Calculated properties

compound  space group  case  theory  remark  result
monoclinic HfO2  P21/c  N on O's site next to a vacancy of O, on the O site with 4 Hf neighbours at a mean 2.20 Å and the O site with 3 Hf neighbours at a mean 2.08 Å, net spin 0 μB at charge +1 and 1 μB at charge 0  DD-r2SCAN  such barriers missed their lab check, and real ones can be far lower  classical capture barrier from the configuration-coordinate curves (electron capture at charge +1) 0.21 eV; Marcus capture barrier (electron capture at charge +1) 0.16 eV
reaction Al(iPr-amd)I2* → AlI2* + iPr-amd* on Al/Cu-terminated θ-CuAl2(101)  -  iPr-amd: N,N'-diisopropylacetamidinate  RPBE//rev-vdW-DF2  this method puts whole depositions too far uphill  reaction energy (each species adsorbed separately) 0.00 eV
elementary step (CH3)3CNH2* → CH3C(CH2)(CH3)NH2* + H* on Cl-covered Rh(111) with 6.0 preadsorbed Cl atoms per nm²  -  supercell area of 1.01 nm²  r2SCAN+rVV10//rev-vdW-DF2  the same calculation in rev-vdW-DF2 missed its lab check on clean surfaces' barriers; the barrier may be too high, as the path starts above the reactants' lowest state; any barrier to entering the layer is left out; the slab's lower magnetic state isn't used  energy of the transition state relative to the gas-phase reactant -0.65 eV
TS4 for the aqueous cleavage of the Si-O bond in the SiF3-OSi(OH)3 cluster model of SiO2 by HF2⁻  -  4 further explicit waters, etchant at 1 mol/L, associative path; at this point: Si-O breaks  ωB97M-V/SMD//B3LYP-D4  -  Si-O Wiberg bond order (bond to the leaving group) 0.03; intrinsic atomic orbital charge on the central Si 2.09 e; intrinsic atomic orbital charge on the leaving O -0.93 e
Me2NSiH3 on a clean Ru(10-10) surface  -  coverage 1.09 per nm², reacted: split into SiC2H6N (on Ru) and 3 × H (on Ru), 3 Si-H bonds opened  vdW-DF2  -  shortest bond from adsorbate Si to surface Ru 2.49 Å
short-circuited TiN(111)/Pca2_1-Hf0.5Zr0.5O2(001)/TiN(111) heterostructure with each electrode terminated by its Ti plane  -  8 cation planes thick, ordered alloy, rock-salt TiN strained to fit the film, abrupt single-domain model, polarization counted from cubic fluorite, with Ta in place of all the outermost cations and 1/2 O added for each outermost cation at its top interface  PBEsol with a finer k-mesh on r2SCAN+rVV10 geometries  not checked against measurements  energy difference between the polarities (polarized up minus down) -0.40 J/m²
silicon-rich a-SiN:H ([H] = 13 at.%, cell composition Si52N56H16)  -  reaction Si-Si + NH3 → Si-NH2 + H-Si of one molecule with one Si-Si bond, at one 2.36 Å bond picked as typical, with the attacked Si bonded to 1 H, 2 N and 1 Si, and the leaving Si to 3 N and 1 Si at angles of 104°, 107° and 116° to the bond, with the molecule beside it, before it reacts  r2SCAN+rVV10  the glass is a bond-switching model  distance from the attacked Si to the leaving Si 2.46 Å; distance from the attacked Si to the molecule's N 1.98 Å; distance from the molecule's N to the transferred H 1.02 Å; distance from the leaving Si to the transferred H 3.27 Å
amorphous In-Ga-Zn-O (In:Ga:Zn = 1:1:2)  -  O atom (bonded to 1 Ga and 2 Zn; to 1 In, 1 Ga and 2 Zn without the defect; 3.10 Å from the defect) at two interstitial H from a split H2 (charge 0; as one H on metal and a hydroxyl; the metals nearest to either H are Zn at 1.6 Å, Zn at 2.5 Å, In at 2.6 Å, In at 2.6 Å and In at 2.8 Å)  r2SCAN meta-GGA  such values missed their lab check; a learned potential made the glass  quadrupole coupling C_Q of ¹⁷O 2.63 MHz; field-gradient asymmetry η 0.80
cubic ordered Ga0.75Al0.25P  P-43m  point defect As(i), alloy with an ordered atomic arrangement  r2SCAN meta-GGA  the guest may have taken a host atom's site  Bader charge of the As atom (defect charge +1) -0.81 e
acidic hydrolysis of Si(OH)2F-OH at the Si-O bond by H3O⁺ in aqueous solution  -  extra explicit waters: 3, etchant: 1 M, mechanism: associative  ωB97M-V/SMD//B3LYP-D4  this method missed its lab check; probably too high, as the hydronium must stay beside the bond  electronic energy of the reactant complex relative to the separated reactants -42.8 kJ/mol; electronic energy of the first transition state relative to the separated reactants (Si-O forms) -17.3 kJ/mol; electronic energy of the first intermediate relative to the separated reactants (adduct) -24.5 kJ/mol; electronic energy of the second transition state relative to the separated reactants (H transfer) -8.5 kJ/mol; electronic energy of the second intermediate relative to the separated reactants (adduct) -12.7 kJ/mol; electronic energy of the third transition state relative to the separated reactants (H transfer) -9.2 kJ/mol
bare GaN(10-10)  -  N atom (bonded to 3 H, and to Ga of the surface; donating an H bond to N) of intact adsorbed NH3, coverage 1.01 per nm²  r2SCAN ΔSCF on r2SCAN+rVV10 geometries  its lab check passed, but had no case like this  core-level N 1s binding energy (from the vacuum level of the adsorbate-free surface, calibrated to one measured line) 405.70 eV; core-level N 1s binding-energy shift (relative to the substrate's own line) 3.91 eV; initial-state part of the N 1s shift (relative to the substrate's own line) 1.99 eV; final-state (screening) part of the N 1s shift (relative to the substrate's own line) 1.92 eV
amorphous In-Zn oxide (In:Zn = 1:5)  -  O atom (bonded to 2 In and 2 Zn at 1.90 to 2.28 Å), defect-free, quenched sample 3  r2SCAN meta-GGA  such values missed their lab check; a learned potential made the glass  quadrupole coupling C_Q of ¹⁷O -2.68 MHz; field-gradient asymmetry η 0.40
cubic TiN  Fm-3m  point defect Sn(Ti)  r2SCAN meta-GGA  -  Bader charge of Sn 2.22 e; magnetic moment of Sn 0 μB; relaxation volume 6.7 Å³; shortest Sn-N distance 2.14 Å
gas-phase formation of TaCl2I3 and CH4 from Ta(CH3)Cl2I2 and HI by protonolysis  -  -  CCSD(T)//ωB97X-D3(BJ)  the same calculation in ωB97M-V missed its lab check on activation energies; its basis overbinds saddles with such heavy atoms, so the barrier is probably too low  activation enthalpy at 298 K (from separated reactants, singlet path) 24.5 kJ/mol
the reaction AlH(MeCp)* → AlH* + (MeCp)* on Al-terminated D023-ZrAl3(110)  -  -  rev-vdW-DF2  this method missed its lab check  activation barrier from the adsorbed reactant 0.55 eV
In2O3 with an amorphous structure  -  10 non-hydroxyl O atoms (those within 4 Å of the defect) at interstitial H (charge +1; as a hydroxyl; nearest metals In at 2.6 Å, In at 2.7 Å, In at 2.8 Å, In at 2.9 Å and In at 2.9 Å)  r2SCAN meta-GGA  not checked against measurements; a learned potential made the glass; without the cell's charged background, about 0.2 eV higher per unit of positive charge  mean initial-state O 1s binding-energy shift (relative to the same atoms without the defect) 0.13 eV